Relaxed structures from a DFT study of these cases:
- solid Fe(C6H12NS2)3 (C6H12NS2 has SMILES CCN(C(=S)[S-])C(C)C); molecular crystal
- gaseous Fe(C6H12NS2)3 (C6H12NS2 has SMILES CCN(C(=S)[S-])C(C)C)

They can include metastable forms, forms that only their symmetry keeps from distorting, and reference structures, such as a clean host or a free molecule. Many lattices were held, and may come from another functional.

The crystal (Fe(C6H12NS2)3, net moment 4 μB), relaxed in rev-vdW-DF2 with the lattice free:
{"group": "P2_1/c", "cell": {"a": 14.596, "b": 10.083, "c": 19.701, "beta": 119.56}, "sites": [["C", "4e", 0.0239, 0.724, 0.8781], ["C", "4e", 0.0297, 0.0956, 0.6191], ["C", "4e", 0.0474, 0.527, 0.2379], ["C", "4e", 0.08, 0.0983, 0.3928], ["C", "4e", 0.137, 0.6277, 0.2737], ["C", "4e", 0.1428, 0.604, 0.6272], ["C", "4e", 0.1479, 0.7381, 0.5931], ["C", "4e", 0.1491, 0.1122, 0.6607], ["C", "4e", 0.2394, 0.0604, 0.0968], ["C", "4e", 0.2786, 0.0586, 0.2814], ["C", "4e", 0.3189, 0.5138, 0.7332], ["C", "4e", 0.3369, 0.7148, 0.9675], ["C", "4e", 0.3623, 0.651, 0.7665], ["C", "4e", 0.4087, 0.6459, 0.1084], ["C", "4e", 0.4111, 0.2128, 0.9502], ["C", "4e", 0.4318, 0.0827, 0.807], ["C", "4e", 0.4354, 0.6817, 0.0449], ["C", "4e", 0.4974, 0.5886, 0.6046], ["Fe", "4e", 0.2453, 0.2239, 0.9841], ["H", "4e", 0.002, 0.0685, 0.5577], ["H", "4e", 0.0045, 0.246, 0.1829], ["H", "4e", 0.0053, 0.6957, 0.4074], ["H", "4e", 0.0151, 0.0541, 0.2486], ["H", "4e", 0.0718, 0.7106, 0.0714], ["H", "4e", 0.0731, 0.5487, 0.5842], ["H", "4e", 0.0755, 0.0721, 0.7627], ["H", "4e", 0.1083, 0.7276, 0.2501], ["H", "4e", 0.11, 0.7121, 0.9077], ["H", "4e", 0.1345, 0.6174, 0.6793], ["H", "4e", 0.1623, 0.725, 0.5437], ["H", "4e", 0.1689, 0.1941, 0.6334], ["H", "4e", 0.1694, 0.6307, 0.3373], ["H", "4e", 0.1805, 0.1371, 0.7228], ["H", "4e", 0.1889, 0.0225, 0.6564], ["H", "4e", 0.2013, 0.6004, 0.2625], ["H", "4e", 0.2104, 0.6983, 0.1369], ["H", "4e", 0.2133, 0.0046, 0.282], ["H", "4e", 0.2511, 0.1591, 0.2589], ["H", "4e", 0.284, 0.6281, 0.9473], ["H", "4e", 0.2942, 0.7006, 0.4744], ["H", "4e", 0.3024, 0.7136, 0.7693], ["H", "4e", 0.3417, 0.0666, 0.3426], ["H", "4e", 0.3485, 0.0853, 0.7916], ["H", "4e", 0.3559, 0.5592, 0.0893], ["H", "4e", 0.3582, 0.7407, 0.9227], ["H", "4e", 0.3668, 0.7274, 0.1187], ["H", "4e", 0.3827, 0.0452, 0.2334], ["H", "4e", 0.3921, 0.703, 0.7322], ["H", "4e", 0.4137, 0.5834, 0.588], ["H", "4e", 0.4283, 0.6399, 0.8266], ["H", "4e", 0.4462, 0.1655, 0.777], ["H", "4e", 0.4464, 0.5111, 0.285], ["H", "4e", 0.4745, 0.5955, 0.0356], ["H", "4e", 0.4797, 0.6215, 0.1638], ["H", "4e", 0.4878, 0.0019, 0.9229], ["N", "4e", 0.0016, 0.0158, 0.3475], ["N", "4e", 0.236, 0.5196, 0.6498], ["N", "4e", 0.4872, 0.2089, 0.9309], ["S", "4e", 0.1221, 0.2273, 0.3585], ["S", "4e", 0.1461, 0.0623, 0.999], ["S", "4e", 0.1562, 0.0905, 0.4928], ["S", "4e", 0.3211, 0.0894, 0.9327], ["S", "4e", 0.3369, 0.1743, 0.1146], ["S", "4e", 0.3851, 0.1583, 0.495]]}

A free molecule (18 C, 1 Fe, 36 H, 3 N and 6 S atoms, net moment 1 μB), relaxed in rev-vdW-DF2:
64
pbc="F F F"
H 3.578 -2.155 2.643
H 3.757 -3.451 3.853
H 4.002 -1.751 4.33
H 3.063 1.545 -3.579
H 2.925 3.089 -4.464
H 4.484 2.608 -3.744
H -0.859 -4.192 -2.49
H -1.558 -4.7 -4.048
H -2.415 -5.067 -2.528
H 2.613 -0.852 6.292
H 2.121 0.83 6.565
H 3.194 0.437 5.198
H -1.008 -0.614 5.028
H 0.03 -1.512 6.175
H -0.365 0.194 6.484
H 1.956 5.397 -3.784
H 0.247 5.872 -3.739
H 0.701 4.268 -4.369
H 0.887 5.051 -0.11
H 0.366 6.351 -1.216
H 2.078 5.871 -1.163
H -4.849 -4.282 -2.308
H -5.731 -3.861 -0.826
H -4.075 -4.51 -0.712
H -4.712 -0.449 -2.085
H -6.12 -1.458 -1.655
H -5.229 -1.782 -3.16
H 1.349 -3.056 3.426
H 1.736 -2.567 5.086
H 3.562 2.815 -1.451
H 3.337 4.348 -2.315
H -1.914 -2.266 -3.737
H -3.481 -3.101 -3.701
H 0.873 0.89 4.439
H -0.272 4.109 -2.091
H -4.126 -2.063 -0.297
S 0.18 0.808 2.101
S 1.044 -1.717 1.173
S -0.544 2 -0.841
S 1.958 0.777 -0.916
S -0.315 -1.346 -1.864
S -2.124 -0.762 0.222
C 0.912 -0.682 2.536
C 1.078 2.179 -1.353
C -1.889 -1.617 -1.249
N 1.346 -0.999 3.77
N 1.595 3.252 -1.99
N -2.827 -2.364 -1.865
C 3.405 -2.42 3.696
C 3.392 2.593 -3.602
C -1.799 -4.318 -3.044
C 2.333 0.084 5.785
C -0.135 -0.536 5.692
C 0.935 5.024 -3.606
C 1.045 5.492 -1.105
C -4.737 -3.856 -1.298
C -5.117 -1.471 -2.109
C 1.915 -2.327 4.028
C 3.029 3.292 -2.291
C -2.529 -2.979 -3.163
C 1.097 -0.084 4.904
C 0.769 4.456 -2.198
C -4.204 -2.425 -1.334
Fe 0.04 -0.037 -0.019

A free molecule (18 C, 1 Fe, 36 H, 3 N and 6 S atoms, net moment 1 μB), relaxed in rev-vdW-DF2:
64
pbc="F F F"
H -4.871 -0.291 -0.789
H -6.19 0.694 -1.471
H -6.168 0.323 0.273
H 3.901 2.972 -0.473
H 5.034 2.963 -1.854
H 4.353 4.503 -1.264
H 3.718 -4.529 1.478
H 4.535 -3.474 2.661
H 3.774 -2.764 1.214
H -6.251 2.332 1.926
H -5.583 2.396 3.569
H -5.532 0.867 2.655
H -2.865 4.112 1.588
H -4.61 4.321 1.256
H -4.016 4.334 2.933
H 4.728 2.388 -4.34
H 4.634 0.782 -5.088
H 4.985 0.925 -3.347
H 0.98 1.692 -4.813
H 2.264 1.249 -5.97
H 2.261 2.868 -5.234
H 0.176 -4.89 4.026
H -1.163 -5.584 3.083
H -1.07 -3.817 3.321
H 1.703 -5.743 0.604
H 0.472 -6.712 1.453
H 1.872 -6.09 2.35
H -4.148 2.084 -1.269
H -5.38 2.685 -0.142
H 2.072 3.844 -1.981
H 3.175 3.755 -3.369
H 2.259 -4.168 3.508
H 2.388 -2.41 3.295
H -3.302 1.957 2.736
H 2.647 0.196 -3.749
H -0.363 -4.431 1.027
S -2.016 0.541 -0.977
S -1.275 1.055 1.661
S 1.071 -0.274 -1.943
S 1.091 2.039 -0.335
S 1.605 -0.758 1.406
S -0.628 -2.11 0.319
C -2.547 1.178 0.516
C 1.706 1.31 -1.755
C 0.784 -2.259 1.288
N -3.765 1.712 0.746
N 2.539 1.916 -2.624
N 1.181 -3.388 1.903
C -5.537 0.562 -0.595
C 4.133 3.439 -1.44
C 3.677 -3.55 1.976
C -5.438 1.959 2.57
C -3.877 3.87 1.945
C 4.401 1.35 -4.176
C 2.05 1.803 -5.044
C -0.475 -4.727 3.152
C 1.153 -5.853 1.55
C -4.719 1.832 -0.36
C 2.943 3.306 -2.391
C 2.375 -3.372 2.757
C -4.06 2.354 2.042
C 2.902 1.258 -3.895
C 0.337 -4.6 1.861
Fe -0.034 0.072 0.041
